amorphous Ti42C17N41 with one Ti atom replaced by Ta, site average / RPBE on r²SCAN geometries (remark: not checked against measurements; a learned potential made the glass; sites were chosen for an easy hop of the host's atom) / binding energy to a neighbouring Ti vacancy (positive if they attract) 0.09 eV / barrier to hop into a neighbouring Ti vacancy 1.84 eV / activation energy of the vacancy hop relative to Ti's own (barrier difference less binding) 0.42 eV
NMe3 adsorbed on bare RuO2(110), coverage 0.85 × 10¹⁴ cm⁻², molecular state / r²SCAN+rVV10 (remark: this method missed its lab check; the slab's magnetism is unchecked; the slab's magnetism is probably much exaggerated) / adsorption energy (negative if bound) -1.88 eV
freestanding (101)-oriented ZrO2 thin film 8 cation layers thick, cut from the ferroelectric orthorhombic Pca2_1 phase, polar axis along c, 5 H2O adsorbed on each surface per 37 Å² cell / r²SCAN on r²SCAN+rVV10 geometries (remark: not checked against measurements; it may have no barrier to the lower form; some molecules are loosely bound and turn easily; sensitive to the arrangement of H; only metastable) / vacuum level at the polarization's positive face minus that at its negative face -3.58 eV
amorphous Si28B6P4O75 (BPSG, 3 B : 2 P : 14 Si), one Ar atom, bottleneck in one cell, ring of 7 Si + 1 B + 3 P + 11 O, center 2.36 Å from the closest atom of the pristine glass, closest contact d(Ar–O) = 2.69 Å / r²SCAN+rVV10 (remark: the glass is a bond-switching model) / length of the hop over the barrier 4.0 Å / largest net move of an atom of the glass in the hop over the barrier 0.6 Å / barrier of that single hop from its shallower side (at coarser settings) 0.44 eV / barrier of that single hop from its deeper side (at coarser settings) 0.79 eV
gaseous Ir(acac)(CO)2, acac: acetylacetonate / ωB97M-V//PBE0-D3(BJ) / ground-state spin multiplicity 1
clean amorphous InGaZnO4 surface, C atom (bonded to H and 2 O) of intact adsorbed HCOOH, coverage = 0.86/nm2 / PBEsol ΔSCF on r²SCAN+rVV10 geometries (remark: not checked against measurements; one small patch, and a learned potential made the glass; at best metastable, as a reacted form is lower; less sure, as electrons probably drifted into a level that the hole pulls down) / core-level C 1s binding-energy shift (relative to C bonded to H and 2 O in gaseous HCOOH) -0.75 eV
dimerized Si(100) (2×1) with a monolayer of Cl, one on each dimer atom, O atom (in O2S; bonded to S) of reacted SO2 (inserted into a surface Si-Si bond), coverage = 0.85/nm2 / HSE06 ΔSCF on r²SCAN+rVV10 geometries (remark: its lab check passed, but had no case like this; other products may be lower) / core-level O 1s binding energy (from the vacuum level of the adsorbate-free surface, calibrated to one measured line) 536.30 eV
the aqueous cleavage of the Si-O bond of Si(OSiH3)2(OH)-OSiH3 (a cluster model of SiO2) by water (helped by H2SO4), 3 further explicit waters, etchant at 1 mol/L, its parts already together, an alternative to the lowest path found, associative path / ωB97M-V/C-PCM//B3LYP-D4 (remark: this method missed its lab check) / Gibbs energy barrier at 25 °C (largest rise from the reactants or any minimum reached first) 76.9 kJ/mol
OH-terminated α-cristobalite SiO2(101) with 4.9 single Si-OH groups per nm², band of the Hf-O stretch of OH bonded to Hf (mixed with the bend of OH bonded to Hf; the 2nd highest in wavenumber of 3 such; one mode per cell) at the reacting site before the step Hf-O-H* + ZrCl4 → Hf-O-ZrCl3* + HCl (earlier: HfCl4 binds at O-H and loses Cl as HCl, then H2O replaces the grafted group's Cl with OH, releasing HCl (three times)), A_cell = 1.6 nm² / rev-vdW-DF2 (remark: such values missed their lab check in r2SCAN+rVV10; less sure, as it couples to atoms that were held) / harmonic wavenumber 609 cm-1
ZrO2 (Pca2₁) doped with Ti at 6.25% of the cation sublattice, (001) film with ε_xx = ε_yy = -3% in the film plane, one Zr30Ti2O64 SQS supercell, homogeneous reversal, former spacer layers carrying the polarization afterwards and former polar layers acting as spacers / r²SCAN+rVV10 (remark: this method missed its lab check; real films switch at far lower fields) / intrinsic coercive field from the path's steepest slope (forward) 12.7 MV/cm / intrinsic coercive field from the path's steepest slope (backward) 12.7 MV/cm
monoclinic Co1 Zn13 [C2/m], r²SCAN geometry, cell setting with c < b < a / DFT (r2SCAN) / product ρλ of resistivity and mean free path (constant mean free path, from the conductivity's mean over directions) 17.8 ×10⁻¹⁶ Ω m²
gas-phase reaction SiHCl3 + NH3 → SiHCl2(NH2) + HCl / PBE0-D3(BJ) / reaction enthalpy at 298 K 24.4 kJ/mol / reaction entropy at 298 K and 1 bar 14 J/(mol K)
scission of the Si–Si bond in the Si native oxide model cluster SiH(OSiH3)2-SiH3 by aqueous OH⁻, 3 additional explicit water molecules, 1 M etchant, associative mechanism / ωB97M-V/SMD//B3LYP-D4 (remark: this method missed its lab check) / Gibbs energy of the reactant complex relative to the separated reactants (25 °C) 41.5 kJ/mol / Gibbs energy of the first intermediate relative to the separated reactants (adduct, 25 °C) -6.7 kJ/mol / Gibbs energy of the second transition state relative to the separated reactants (Si-Si breaks, 25 °C) 9.5 kJ/mol / Gibbs energy of the second intermediate relative to the separated reactants (with the bond broken and a new group on the center, 25 °C) -20.9 kJ/mol / Gibbs energy of the product complex relative to the separated reactants (25 °C) -137.9 kJ/mol
gaseous methoxo(methyl)bis(methylcyclopentadienyl)hafnium (Hf(MeCp)2Me(OMe)), C atom (bonded to H, 2 C and Hf; C-C 1.42 Å, C-Hf 2.50 Å; one of 4 alike), isolated molecular species / r²SCAN ΔSCF on r²SCAN+rVV10 geometries (remark: its lab check passed, but lacked some of these elements) / core-level C 1s binding energy (from the vacuum level, calibrated to one measured line) 289.75 eV / core-level C 1s binding-energy shift (relative to C bonded to 4 H in gaseous CH4) -1.09 eV / initial-state part of the C 1s shift (relative to C bonded to 4 H in gaseous CH4) 0.64 eV / final-state (screening) part of the C 1s shift (relative to C bonded to 4 H in gaseous CH4) -1.73 eV
gas-phase dipolar dissociation e⁻ + Mo(C2H4)(CO)5 → Mo(C2H4)(CO)4⁻ + CO⁺ + e⁻ / PBE0-D3(BJ)//ωB97X-D3(BJ) (remark: not checked against measurements) / thermochemical threshold energy at 0 K 13.85 eV
monoclinic gallium sesquioxide, substitutional Mo on the Ga site, lowest-energy structure taken separately for each charge / hybrid DFT (HSE06) (remark: the supercell may bias an open shell's anisotropy; not checked against measurements) / slope of the formation energy with tensile biaxial strain in the (001) plane (charge +2, Fermi level at the valence band top) -60 meV/% / slope of the formation energy with tensile strain under uniaxial stress along [100] (charge +2, Fermi level at the valence band top) 20 meV/%